Simulation summary

LaCoZn [P6̄m2], on the lattice of LaIrZn by hybrid DFT (HSE06) => theoretical band gap 0.00 eV
Ti₄V₂CN₅ [P3m1] by mBEEF (remark: doubtful: it includes the strain energy of another functional's geometry) => formation energy -1.31 eV per atom
Ta₂WCo [Fm3̄m] by rSCAN => density of states within about 0.2 eV of the Fermi level 0.507 states/eV per atom, mean Fermi velocity 4.186 10⁵ m/s, spin polarisation near the Fermi level 58.42 %, largest spin moment on one atom 1.434 μB
LaAg₂GaS₄ [I4̄] by hybrid DFT (HSE06) => lowest optical phonon at the zone centre (negative if imaginary) 32.98 cm⁻¹
La2S2BrI [Pmm2] by r²SCAN+D4 (remark: without LO-TO splitting) => highest zone-center phonon 265 cm⁻¹
MgCd₂SeSTe [Cm] by PET-OMat-S+D3(BJ) (machine-learned potential) => formation energy -0.72 eV per atom
Ca2YMg3 [P4/mmm] by DFT-PBEsol => phonon-limited resistivity at 300 K 31.4 μΩ cm
CaMg₂Zn₃ [P4/mmm] by MACE-MPA-0 (machine-learned potential) (remark: without LO-TO splitting) => highest zone-center phonon 196 cm⁻¹
Ag₂CdSnS₄ [Pm], +4.5% uniaxial strain along [100] by PET-OMat-S (machine-learned potential) => volume 25.9 Å³ per atom
SrMgInZn [R3m] by DFT-PBEsol => volume 26.8 Å³ per atom
Ge₂SiC [Pmm2], -1.5% biaxial strain in the (001) plane by DFT-PBEsol => density of states within about 0.2 eV of the Fermi level 0.224 states/eV per atom, mean Fermi velocity 9.218 10⁵ m/s, Drude plasma energy (mean over directions) 6.059 eV, resistivity times mean free path, ρλ (mean over directions) 13.61 10⁻¹⁶ Ω m²
BeCdSeTe [Pmm2], +1% biaxial strain in the (100) plane by DFT-PBEsol => volume 25.0 Å³ per atom
HfRuTiSi₂ [I4̄m2] by DFT (r2SCAN) => density of states within about 0.2 eV of the Fermi level 0.530 states/eV per atom, shear modulus (Hill average) 59.84 GPa, Young's modulus (Hill average) 161.5 GPa, elastic constant C11 233.0 GPa, elastic constant C12 142.3 GPa, elastic constant C13 139.8 GPa
Te₂As₂Se [R3̄m] by DFT (LDA) => hole mass (harmonic mean over directions) 0.240 m_e
Au₂PdSn [I4̄m2] by DFT-PBEsol => elastic constant C13 135.5 GPa, elastic constant C33 166.0 GPa, elastic constant C44 23.78 GPa, Drude plasma energy (mean over directions) 6.215 eV, Drude plasma energy (in the basal plane) 6.236 eV, Drude plasma energy (along c) 6.175 eV
MnNi5 [P4/mmm] by DFT (r2SCAN) (remark: not the ground state) => density of states within about 0.2 eV of the Fermi level 0.906 states/eV per atom, spin polarisation near the Fermi level -65.73 %, largest spin moment on one atom 3.695 μB